Formula; Space group; System; Theory; Result; measured
BiSbIn2O6; Pmn21; -; DFT (r2SCAN); "density 8.008 g/cm3; average nearest-neighbor distance ⟨dNN⟩ 2.109 Å; unit cell dimension a 8.063 Å; b lattice parameter 6.117 Å; lattice parameter c 5.519 Å; mean nearest-neighbour (NN) distance of bismuth for a coordination number of 3 2.194 Å"; -
PdAuAgSn2; P3m1; -; DFT (r2SCAN); "density 10.45 g/cm3; average nearest-neighbor distance ⟨dNN⟩ 2.748 Å; unit cell dimension a 4.540 Å; lattice parameter c 5.774 Å; average Ag-site bond length (11 nearest neighbors) 2.930 Å"; -
La2NiInC; P4/mmm; -; DFT (r2SCAN); "density 6.810 g/cm3; average nearest-neighbor distance ⟨dNN⟩ 2.508 Å; unit cell dimension a 5.561 Å; lattice parameter c 3.653 Å; average In-site bond length (22 nearest neighbors) 3.833 Å"; -
yttrium tantalate; #119; -; hybrid DFT (HSE06); "density 6.314 g/cm3; average nearest-neighbor distance ⟨dNN⟩ 2.008 Å; unit cell dimension a 3.979 Å; lattice parameter c 11.09 Å; average Y-site bond length (6 nearest neighbors) 2.262 Å"; YTaO4 (phase not stated): density 7.5 g/cm³ (Nb-activated phosphor)
Zr2RhAu; P4/mmm; -; DFT-PBEsol; "density 11.20 g/cm3; average nearest-neighbor distance ⟨dNN⟩ 2.899 Å; unit cell dimension a 4.271 Å; lattice parameter c 3.922 Å; average Rh-site bond length (12 nearest neighbors) 2.939 Å"; -
GaNiLa2C; #123; -; DFT (r2SCAN); "density 6.505 g/cm3; average nearest-neighbor distance ⟨dNN⟩ 2.463 Å; unit cell dimension a 5.433 Å; lattice parameter c 3.618 Å; average Ga-site bond length (22 nearest neighbors) 3.758 Å"; -
AuAgRh2Hf8; #139; -; DFT (r2SCAN); "density 13.74 g/cm3; average nearest-neighbor distance ⟨dNN⟩ 2.901 Å; unit cell dimension a 4.574 Å; lattice parameter c 22.40 Å; mean nearest-neighbour (NN) distance of gold for a coordination number of 12 3.067 Å; mean nearest-neighbour (NN) distance of silver for a coordination number of 12 3.067 Å"; -
Bi3ScSe2Te4; #6; -; r²SCAN+D3(BJ); "density 6.986 g/cm3; average nearest-neighbor distance ⟨dNN⟩ 2.897 Å; unit cell dimension a 7.417 Å; b lattice parameter 4.207 Å; lattice parameter c 10.52 Å; lattice angle β of the conventional cell 104.0 degrees"; -
Zn3Ge3P3SbAs2; #8; -; DFT (r2SCAN); "density 4.835 g/cm3; average nearest-neighbor distance ⟨dNN⟩ 2.361 Å; unit cell dimension a 6.879 Å; b lattice parameter 11.92 Å; lattice parameter c 6.911 Å; lattice angle β of the conventional cell 109.3 degrees"; -
BeCd4Te5; #44; -; DFT (r2SCAN); "density 5.624 g/cm3; average nearest-neighbor distance ⟨dNN⟩ 2.685 Å; unit cell dimension a 4.480 Å; b lattice parameter 22.59 Å; lattice parameter c 6.400 Å; average Be-site bond length (4 nearest neighbors) 2.521 Å"; -
sodium tetrachloromercurate; #65; -; DFT (r2SCAN); "density 3.644 g/cm3; average nearest-neighbor distance ⟨dNN⟩ 2.723 Å; unit cell dimension a 7.952 Å; b lattice parameter 11.25 Å; lattice parameter c 3.957 Å; mean nearest-neighbour (NN) distance of chlorine for a coordination number of 4 2.768 Å"; -
Ga5AlSb6; Pmm2; -; DFT (r2SCAN); "density 5.289 g/cm3; average nearest-neighbor distance ⟨dNN⟩ 2.656 Å; unit cell dimension a 4.347 Å; b lattice parameter 13.04 Å; lattice parameter c 6.126 Å; average Sb-site bond length (4 nearest neighbors) 2.659 Å"; -
AgCs2Sb; #63; -; hybrid DFT (HSE06); "density 4.759 g/cm3; average nearest-neighbor distance ⟨dNN⟩ 3.318 Å; unit cell dimension a 11.68 Å; b lattice parameter 8.593 Å; lattice parameter c 6.890 Å; mean nearest-neighbour (NN) distance of cesium for a coordination number of 15 4.232 Å"; -
Zn5BeO6; #157; -; DFT (r2SCAN); "density 5.532 g/cm3; average nearest-neighbor distance ⟨dNN⟩ 1.834 Å; unit cell dimension a 5.434 Å; lattice parameter c 5.070 Å; mean nearest-neighbour (NN) distance of beryllium for a coordination number of 4 1.675 Å; mean nearest-neighbour (NN) distance of zinc for a coordination number of 4 1.971 Å"; -
RbMoSO6; P312; -; DFT (r2SCAN); "density 3.892 g/cm3; average nearest-neighbor distance ⟨dNN⟩ 1.845 Å; unit cell dimension a 4.945 Å; lattice parameter c 6.234 Å; average S-site bond length (6 nearest neighbors) 1.681 Å"; -
Zn4BeSSe4; #160; -; DFT (r2SCAN); "density 4.893 g/cm3; average nearest-neighbor distance ⟨dNN⟩ 2.349 Å; unit cell dimension a 3.898 Å; lattice parameter c 47.86 Å; average Zn-site bond length (4 nearest neighbors) 2.409 Å"; -
Ga4Te5S; Cm; -; DFT (r2SCAN); "density 4.779 g/cm3; average nearest-neighbor distance ⟨dNN⟩ 2.498 Å; unit cell dimension a 13.22 Å; b lattice parameter 7.616 Å; lattice parameter c 7.590 Å; lattice angle β of the conventional cell 120.3 degrees"; -
NiS2; P-3m1; -; r²SCAN+D3(BJ); "density 4.384 g/cm3; average nearest-neighbor distance ⟨dNN⟩ 2.250 Å; unit cell dimension a 3.345 Å; average S-site bond length (3 nearest neighbors) 2.250 Å"; NiS2 (vaesite, pyrite type, Pa-3): density 4.45 g/cm³ (X-ray density from cell)
Ti6CSb2; #189; -; DFT (r2SCAN); "density 6.200 g/cm3; average nearest-neighbor distance ⟨dNN⟩ 2.510 Å; unit cell dimension a 6.984 Å; lattice parameter c 3.441 Å; average C-site bond length (9 nearest neighbors) 2.404 Å"; -
CoCs2Cl6; #225; -; DFT (r2SCAN); "density 3.357 g/cm3; average nearest-neighbor distance ⟨dNN⟩ 2.550 Å; unit cell dimension a 10.21 Å; average nearest-neighbor distance for chlorine atoms 2.243 Å"; -
BiAl2SbTe4; #10; -; DFT (r2SCAN); "density 6.541 g/cm3; average nearest-neighbor distance ⟨dNN⟩ 2.983 Å; unit cell dimension a 7.264 Å; b lattice parameter 4.185 Å; lattice parameter c 7.855 Å; lattice angle β of the conventional cell 107.9 degrees"; -
NbTa3Se8; #166; -; r²SCAN+D3(BJ); "density 7.810 g/cm3; average nearest-neighbor distance ⟨dNN⟩ 2.590 Å; unit cell dimension a 6.966 Å; lattice parameter c 19.24 Å; mean nearest-neighbour (NN) distance of tantalum for a coordination number of 6 2.589 Å; mean nearest-neighbour (NN) distance of niobium for a coordination number of 6 2.602 Å"; -
SrScAgSe3; Cmcm; -; DFT (r2SCAN); "density 5.471 g/cm3; average nearest-neighbor distance ⟨dNN⟩ 2.694 Å; unit cell dimension a 4.082 Å; b lattice parameter 13.64 Å; lattice parameter c 10.41 Å; average Sc-site bond length (6 nearest neighbors) 2.815 Å"; -
ZnRhPtSc; #119; -; DFT (r2SCAN); "density 11.17 g/cm3; average nearest-neighbor distance ⟨dNN⟩ 2.702 Å; unit cell dimension a 4.419 Å; lattice parameter c 6.219 Å; average Rh-site bond length (12 nearest neighbors) 2.840 Å"; -
CaCrOSe; Pmn21; -; DFT-PBEsol; "density 4.355 g/cm3; average nearest-neighbor distance ⟨dNN⟩ 2.111 Å; unit cell dimension a 3.733 Å; b lattice parameter 6.384 Å; lattice parameter c 11.97 Å; average Se-site bond length (3 nearest neighbors) 2.456 Å"; -
Ta2WV2; #166; -; DFT (r2SCAN); "density 13.74 g/cm3; average nearest-neighbor distance ⟨dNN⟩ 2.683 Å; unit cell dimension a 4.468 Å; lattice parameter c 13.58 Å; average Ta-site bond length (8 nearest neighbors) 2.736 Å"; -
calcium oxide; -; -1.5% strain applied along the [110] axis; DFT (r2SCAN); "density 3.377 g/cm3; average nearest-neighbor distance ⟨dNN⟩ 2.392 Å; min. Ca–1NN distance 2.392 Å; longest Ca–neighbour distance in the first coordination sphere 2.411 Å; average lateral strain 0.334 %"; unstrained CaO (Fm-3m): density 3.35 g/cm³ (theoretical (fully dense))
Bi2Ag2LaSr; #164; -; DFT (r2SCAN); "density 8.080 g/cm3; average nearest-neighbor distance ⟨dNN⟩ 3.036 Å; unit cell dimension a 4.871 Å; lattice parameter c 8.603 Å; average Bi-site bond length (3 nearest neighbors) 2.837 Å"; -
AgRhMoW; #47; -; DFT (r2SCAN); "density 13.35 g/cm3; average nearest-neighbor distance ⟨dNN⟩ 2.715 Å; unit cell dimension a 3.743 Å; b lattice parameter 3.933 Å; lattice parameter c 4.145 Å; average Ag-site bond length (12 nearest neighbors) 2.788 Å"; -
Zn3Zr4Ti; #123; -; DFT-PBEsol; "density 6.897 g/cm3; average nearest-neighbor distance ⟨dNN⟩ 2.889 Å; unit cell dimension a 3.106 Å; lattice parameter c 15.19 Å; average Ti-site bond length (12 nearest neighbors) 3.016 Å"; -
MoSeTe; #164; -; rVV10; "density 7.037 g/cm3; average nearest-neighbor distance ⟨dNN⟩ 2.685 Å; unit cell dimension a 3.486 Å; lattice parameter c 13.57 Å; average Mo-site bond length (6 nearest neighbors) 2.685 Å"; -
TiTaHf2N2; #38; -; DFT (r2SCAN); "density 12.07 g/cm3; average nearest-neighbor distance ⟨dNN⟩ 2.132 Å; unit cell dimension a 3.153 Å; b lattice parameter 7.557 Å; lattice parameter c 7.090 Å; average Ta-site bond length (3 nearest neighbors) 2.167 Å"; -